Computed values

## adsorbate-free Co(0001), O atom (bonded to 3 Co of the surface) of reacted N2O (split into N2 (on Co) and O (on Co)), at a coverage of 1.19/nm²
RPBE ΔSCF on r²SCAN+rVV10 geometries results
remark: not checked against measurements; other products may be lower
ΔBE(O 1s) vs. O bonded to N in N2O(g) (adsorbate-free surface work function Φ added): -7.37 eV

## methylated a-SiO2 slab modeling SiOCH, bearing 2.8 Si-CH3 groups and 1.4 OH groups per nm², tetrakis(ethylmethylamido)hafnium adsorbed, surface cell area 1.45 nm²
transition-state theory on r²SCAN+rVV10 results
remark: not checked against measurements; one patch of a glass that a learned potential made; the slab may have a lower form
Arrhenius E_des for intact molecular desorption at 250 °C: 1.00 eV
log10(A_des / s⁻¹) for molecular desorption at 250 °C: 20.4
log10 of the rate constant for non-dissociative desorption in s⁻¹ at 150 °C: 8.4
log10 of the rate constant for non-dissociative desorption in s⁻¹ at 250 °C: 10.7
log10 of the rate constant for non-dissociative desorption in s⁻¹ at 350 °C: 12.3

## gas-phase dissociation Hf(CF3)(OMe)3⁺ (rearranged) → Hf(OMe)3 + CF3⁺
ωB97M-V//ωB97X-D3(BJ) results
remark: not checked against measurements
fragmentation energy at 0 K: 3.83 eV

## the reactant complex of the gas-phase ligand exchange Cu(P(CH3)3)(acac) + AlH3 → CuH(P(CH3)3) + AlH2(acac), singlet; acac: acetylacetonate
ωB97M-V//ωB97X-D3(BJ) results
remark: not checked against measurements
enthalpy minus the summed enthalpies of the isolated reactants, all at 298 K: -148.8 kJ/mol

## gas-phase reaction HCl → Cl + H
CCSD(T)//PBE0-D3(BJ) results
remark: not checked against measurements
molar enthalpy of reaction at 298 K: 426.8 kJ/mol

## clean ruthenium (0001) surface, reaction Hf(NO3)4 → HfN4O12* (with its ring open) at a full inhibitor layer of bis(dimethylamino)dimethylsilane (bound by SiMe2(NMe2)2 → SiC6H17N2* + ½ H2; 1.9 per nm²), less one molecule per cell,, surface cell area 1.57 nm²
r²SCAN+rVV10 results
remark: not checked against measurements; other bonds change too
energy of the adsorbed products relative to the separated reactants: -7.09 eV

## gas-phase reaction As(NHtBu)3 → As(NH2)(NHtBu)2 + Me2C=CH2
transition-state theory on CCSD(T)//PBE0-D3(BJ) results
remark: not checked against measurements
log10(k∞/s⁻¹) at 200 °C: -17.8
log10(k∞/s⁻¹) at 300 °C: -12.3
log10(k∞/s⁻¹) at 400 °C: -8.4

## gaseous CH3NCNCH3, at 10 Pa with 100 Pa N2 as the bath gas
unimolecular rate theory on PBE0-D3(BJ) results
remark: the same calculation in ωB97M-V missed its lab check on main-group rates; faster routes may be missing
upper-limit log10 k_tot (k_tot in s⁻¹), single-step unimolecular dissociation, all channels, 100 °C: -22.6
upper-limit log10 k_tot (k_tot in s⁻¹), single-step unimolecular dissociation, all channels, 200 °C: -14.0
upper-limit log10 k_tot (k_tot in s⁻¹), single-step unimolecular dissociation, all channels, 300 °C: -8.3
upper-limit log10 k_tot (k_tot in s⁻¹), single-step unimolecular dissociation, all channels, 400 °C: -4.4
temperature where the upper bound to the summed rate of one-step unimolecular decomposition pathways equals 0.01 s⁻¹: 485 °C

## amorphous In2O3, O atom (bonded to 4 In; 2.89 Å from the defect) at an O vacancy holding one H (charge +1; as H on metal; the missing O was bonded to 3 In; nearest metals In at 2.2 Å, In at 2.2 Å, In at 2.3 Å, In at 3.8 Å and In at 3.8 Å)
LAK on r²SCAN geometries results
remark: such values missed their lab check; a learned potential made the glass
¹⁷O NMR quadrupolar coupling parameter C_Q: 1.56 MHz

## an isolated pair of neutral Ca and Ru atoms, lowest electronic state found, head-on collision, by centre-of-mass energy
scalar-relativistic CCSD(T) results
remark: not checked against measurements
internuclear separation at closest approach for E = 1 eV: 1.794 Å
internuclear separation at closest approach for E = 3 eV: 1.649 Å
internuclear separation at closest approach for E = 10 eV: 1.464 Å
internuclear separation at closest approach for E = 30 eV: 1.265 Å
internuclear separation at closest approach for E = 100 eV: 1.018 Å
internuclear separation at closest approach for E = 300 eV: 0.803 Å

## one Pb atom on free-standing pristine monolayer 1T-TiS2
rev-vdW-DF2 on r²SCAN+rVV10 geometries results
remark: not checked against measurements
barrier to cross the sheet from its landing position: 4.74 eV

## loss of CO from Rh(CO)4 to give Rh(CO)3 in the gas phase
B2GP-PLYP-D3(BJ)//ωB97X-D3(BJ) results
remark: not checked against measurements
bond strength (BDE, 0 K): 1.05 eV

## an isolated pair of neutral Xe and Pb atoms, lowest electronic state found, classical scattering by the repulsive part of the potential, by centre-of-mass energy
scalar-relativistic ωB97M-V results
remark: not checked against measurements
momentum-transfer cross section at 100 eV: 6.49 Å²
momentum-transfer cross section at 300 eV: 4.14 Å²
momentum-transfer cross section at 1000 eV: 2.39 Å²
momentum-transfer cross section at 3000 eV: 1.32 Å²

## gaseous n-C5H12, name: pentane
ωB97X-D3(BJ) results
d(C-H): 1.103 Å
carbon–carbon bond length: 1.528 Å

## C [Fd-3m], Tl on C's site at the coherent twin boundary on (111), charge -1
r²SCAN results
remark: not checked against measurements
segregation energy at the site closest to the fault plane (negative = bound): -0.637 eV

## bare RuAl(110), F atom (bonded to 2 Al and Ru of the surface) of reacted WF6 (split into F4W (on Al and Ru) and 2 × F (on Al and Ru)), coverage 1.00 per nm²
RPBE ΔSCF on r²SCAN+rVV10 geometries results
remark: its lab check passed, but had no case like this; other products may be lower
F 1s core-level binding energy (CLBE, Fermi-level reference, aligned to one measured peak): 684.61 eV

## interstitial hydrogen close to the interface between pseudomorphic Al0.25Ga0.75N and GaN(0001), 5.2 Å into the Al0.25Ga0.75N from interface 2, the N face, (000-1), of GaN against Al0.25Ga0.75N, bonded to 1 Ga + 1 N at charge +1, bonded to 3 Ga at charge -1
r²SCAN results
remark: one site in one model; the same calculation in HSE06 missed its lab check
+1/-1 CTL relative to the GaN VBM: 2.14 eV

## isolated Sc⁰–Zr⁰ atom pair, energetically most favorable electronic state identified
scalar-relativistic r²SCAN results
HOMO level at 2 Å separation: -3.17 eV
HOMO level at 2.2 Å separation: -3.16 eV

## argutite (GeO2), substitutional gallium impurity at the germanium site, direction-averaged, q = -1, n_def = 1e20 cm⁻³, carrier-phonon scattering not included
HSE06 (partly with r²SCAN force constants) + T-matrix and Boltzmann transport results
remark: the same calculation in r2SCAN missed its lab check on dopants that give free carriers; the defect's scattering is probably a little low
lattice thermal conductivity κ_L at 300 K including only the force-constant perturbation of the defect: 50.1 W m-1 K-1

## bare W(110), trimethylamine adsorbed, 1.13 nm² cell
rev-vdW-DF2//r²SCAN+rVV10 results
remark: this method missed its lab check on desorption
adsorption energy of the intact molecule, negative when bound: -1.23 eV

## F-atom loss on electron ionization of gaseous CH2F (products: CH2⁺ + F + 2 e⁻)
CCSD(T)//ωB97X-D3(BJ) results
remark: not checked against measurements
0 K thermochemical limit for the reaction: 15.42 eV

## tetragonal BaTiO3, substitutional indium impurity at the barium site
DD-RSH-CAM results
remark: the perfect host is probably unstable at 0 K; this method missed its lab check
(+1/0) defect level above the top of the valence band: 3.03 eV
(+1/0) defect level below the bottom of the conduction band: 1.33 eV
(0/−1) defect level above the top of the valence band: 3.33 eV
(0/−1) defect level below the bottom of the conduction band: 1.02 eV

## single Na atom on free-standing graphene with a C monovacancy whose 3 edge atoms are substituted by N
RPBE on r²SCAN+rVV10 geometries results
remark: the same calculation in r2SCAN+rVV10 missed its lab check
adsorption energy at the most stable site, relative to the isolated atom (positive = bound): 2.78 eV
energy at the penetration transition state, referenced to the free atom: 1.63 eV
energy relative to an adatom on the pristine sheet at its deepest site: -2.34 eV
energy of the penetration transition state referenced to the adatom on the pristine sheet: 2.07 eV

## (111) surface of silicon with one H atop every top-layer Si atom, etch step (*Si)SiBr3 + Br2(g) → *SiBr + SiBr4(g) (Br2 breaking the last Si-Si back bond), 1.15 nm² supercell
HSE06-D3(BJ)//r²SCAN+rVV10 results
remark: not checked against measurements
reactant adsorption energy before reaction (negative means binding): -0.43 eV
overall reaction energy, separated reactants to separated products: -2.10 eV
E(adsorbed products) − E(separated reactants): -2.56 eV
desorption energy of the product molecule: 0.46 eV